DFT results

According to SOGGA11, a neutral Cu vacancy in CuGeF6 [P-1] (32-atom cell) has a net spin magnetization integrated over the cell of 5 μ_B and a largest atomic spin magnetic moment of 1.074 μ_B.
At the DFT-r2SCAN level, triclinic K$_{8}$BC$_{7}$ [P1, No. 1] (middle pair) shows a net spin magnetization integrated over the cell of 2 μ_B, a largest atomic spin magnetic moment of 0.170 μ_B and a pair association energy (negative favors association) of -0.005 eV.
At the rVV10 level, a neutral Cu interstitial in monoclinic CuI$_{2}$O$_{6}$ [P2$_{1}$/m, No. 11] (36-atom cell) shows a net spin magnetization integrated over the cell of 3 μ_B and a largest atomic spin magnetic moment of 0.490 μ_B.
According to DFT-PBEsol, a neutral Li interstitial in hexagonal Li$_{3}$As [P6$_{3}$/mmc, No. 194] (24-atom cell) (remark: doubtful) has a net spin magnetization integrated over the cell of 0.259 μ_B and a largest atomic spin magnetic moment of 0.005 μ_B.